According to HISS, N_O in amorphous In-Zn oxide (In:Zn = 1:1) (oxygen position formerly bound to zinc (1.95 Å) and indium (2.05, 2.11 Å), electron chemical potential at the CBM, atomic references ½N$_2$ and ½O$_2$) (remark: a learned potential made the glass; not checked against measurements, and a related check on crystals missed; one site in one model) has an E$_{form}$, charge state +1 of 5.01 eV and an E$_{form}$, charge state -1 of 3.94 eV. At the DFT-r2SCAN level, a substitutional iodine impurity (I$_\text{Si}$) in elemental silicon (Si) shows an unpaired electron count at charge +2 of 1, an unpaired electron count at charge +1 of 0.0, an unpaired electron count at charge 0 of 1, an on-site magnetic moment of I in the +2 charge state, integrated over the PAW sphere of 0.05 μB and an on-site magnetic moment of I in the 0 charge state, integrated over the PAW sphere of 0.07 μB. According to PBE0-D3(BJ) on r2SCAN+rVV10 geometries, the reaction Si-O + HF → Si-F + H-O of one molecule with one Si-O bond in densified amorphous SiO2 (at one 1.62 Å bond picked as typical, with the attacked Si bonded to 4 O, and the leaving O to 2 Si at an angle of 139° to the bond) (remark: the glass is a bond-switching model; the attacked bond doesn't fully break) has a calculated zone-centre energy gap of the cell at the reaction's saddle point of 8.21 eV and a calculated zone-centre energy gap of the cell at the product geometry of 8.15 eV. According to ωB97M-V//ωB97X-D3(BJ), the gas-phase ion-pair formation e⁻ + MoCl3(PMe3) → MoCl2(PMe3)⁺ + Cl⁻ + e⁻ (remark: not checked against measurements; a ground state's spin is unsure) has a 0 K thermochemical threshold energy of 6.91 eV. According to CCSD(T)//ωB97X-D3(BJ), the gas-phase dissociative ionization e⁻ + Bi(vinyl)2 → Bi(vinyl)⁺ + C2H3 + 2 e⁻ (remark: not checked against measurements) has a 0 K thermochemical threshold energy of 9.60 eV. At the DFT-r2SCAN level, an O atom (bonded to 3 Ga at 1.85 to 1.90 Å) in a-InGaZnO$_4$ (cooling rate 270 K/ps) (quenched structure 6, no defects) (remark: such values missed their lab check; a learned potential made the glass) shows a ¹⁷O quadrupole coupling constant (C_Q) of 5.53 MHz and an EFG asymmetry parameter η of 0.12. At the binary-encounter-Bethe (BEB) theory on Hartree-Fock orbitals with an ωB97M-V threshold level, gaseous AlCl2(NSi2H6) (name: dichloro(disilylamido)aluminium) (remark: not checked against measurements) shows a ⟨σ$_{ion}$ v⟩ for Maxwellian electrons at kT_e = 2 eV of 2.7e-16 m³/s, a ⟨σ$_{ion}$ v⟩ for Maxwellian electrons at kT_e = 3 eV of 2.8e-15 m³/s, a ⟨σ$_{ion}$ v⟩ for Maxwellian electrons at kT_e = 5 eV of 2.2e-14 m³/s and a ⟨σ$_{ion}$ v⟩ for Maxwellian electrons at kT_e = 10 eV of 1.2e-13 m³/s. At the HSE06 on r2SCAN+rVV10 geometries level, polar orthorhombic (Pca21) HfO2 ((101) film at -3% biaxial strain, uniform polarization reversal with oxygen crossing the cation planes, through Pbcm) (remark: not checked against measurements) shows an energy barrier for polarization reversal of 158.3 meV per formula unit. According to r2SCAN (VASP), interstitial H at the coherent twin boundary on (111) in gallium monoarsenide (GaAs) [F-43m, No. 216] (rotational twin, charge state +1) has a Bader charge on H at the most stable fault site of -0.3 e, a minimum H–As separation for the most stable site within the fault of 1.541 Å, a Bader charge on H in the bulk-like region far from the fault of -0.3 e and a shortest nearest-neighbour distance d(H–As) at a site remote from the fault of 1.537 Å. At the RPBE on rescaled rev-vdW-DF2 geometries level, a single Sb-for-Ti substitution 1.8 Å under the terminating Si plane of C54 TiSi$_2$(111) (a < b < c setting, Sb relaxes off-site) (remark: the same calculation in rev-vdW-DF2 missed its lab check on pure metals; the clean surface is partly reconstructed) shows a substitution energy E$_{sub}$ with SbH$_3$ gas minus 3/2 H$_2$ as the Sb reservoir and solid Ti as the Ti reservoir of 1.74 eV and a solute segregation energy (zero at the corresponding site 4.7 Å deep, negative where this site is more stable) of -2.20 eV. According to rev-vdW-DF2 on r2SCAN+rVV10 geometries, the reaction Si-O + H2O → Si-OH + H-O of one molecule with one Si-O bond in amorphous Na$_2$Si$_2$O$_5$ network (at a representative 1.63 Å Si–O bond, with the attacked Si coordinated by 4 O, and the leaving O by 2 Si and 1 Na at 117° and 122° to that bond) (remark: not checked against measurements; a learned potential made the glass; other bonds change too; the search is unsure in glasses with a metal) has an E(pre-reaction complex) − E(empty glass) − E(free molecule) of -0.83 eV. According to r2SCAN+rVV10, a C dangling bond back-bonded to three Si atoms near the interface of SiO$_2$ on the polar faces of 4H-SiC (model 4) (0.8 Å into the 4H-SiC from interface 2, the C face, (000-1), of 4H-SiC against SiO2, total charge 0, reaction: C• + H2 → C-H + H) (remark: one path at one site in one model; the products have a lower arrangement; the same calculation in HSE06 missed its lab check) has a relative energy of the final state (zero: separated neutral dangling bond and H$_2$ gas molecule) of 0.47 eV. At the DFT-r2SCAN level, a Ga atom (neighbours O at 1.82, 1.83, 1.84 and 1.88 Å; H at 2.08 Å; nearest metal Zn at 2.87 Å; 2.0 Å from the defect) at an O vacancy holding two H (charge +1; as two H on metals; the missing O was bonded to 2 Ga and 1 Zn; nearest metals Ga at 2.0 Å, Zn at 2.0 Å, Ga at 2.4 Å, Zn at 3.1 Å and Ga at 3.2 Å) in a-Ga-Zn-O (cation ratio Ga:Zn = 1:1) (remark: a learned potential made the glass; the structure isn't a minimum in HSE06; this method's Ga and In couplings were 30 to 70% too small in two measured radicals; the isotropic part lacks core polarization; this form is never the stable one in HSE06) shows an a$_{iso}$ for ⁶⁹Ga of -50.2 MHz, a principal value of A(⁶⁹Ga) with the smallest magnitude of -37.3 MHz, a ⁶⁹Ga HFC tensor principal value of intermediate magnitude of -53.9 MHz and a ⁶⁹Ga HFC tensor principal value of greatest magnitude of -59.3 MHz. At the r2SCAN+rVV10 level, CO adsorbed on bare wurtzite-phase ZnO(10-10) (0.75 intact molecules per nm²) shows a Q$_{Bader}$(adsorbate), net of 0.03 e and an adsorption-induced vacuum level shift of -0.27 eV. At the DFT-HSE06 level, In on Al's site near the interface of amorphous Al2O3 on amorphous InGaZn4O7 (0.9 Å into the amorphous Al2O3 from interface 1, at a site bonded to 4 O) (remark: one site in one model; the glass itself may hold the carrier; not converged with the cell's size; this method missed its lab check) shows an ε(+1/0) − E$_{VBM}$, a-InGaZn$_4$O$_7$ of 0.34 eV, a trap level (+1/0) below E$_C$ of a-InGaZn$_4$O$_7$ of 2.14 eV, an ε(+1/0) − E$_{VBM}$, a-Al$_2$O$_3$ of 0.24 eV and a trap level (+1/0) below E$_C$ of a-Al$_2$O$_3$ of 5.20 eV. At the r2SCAN+rVV10//rev-vdW-DF2 level, the elementary step Ni(CH$_2$CHCH$_2$)$_2$* + H* → Ni(CH$_2$CHCH$_2$)* + CH$_3$CHCH$_2$* on Al/Ni-terminated NiAl(110) (remark: the same calculation in rev-vdW-DF2 missed its lab check) shows an activation energy relative to the separately adsorbed reactants of 0.76 eV.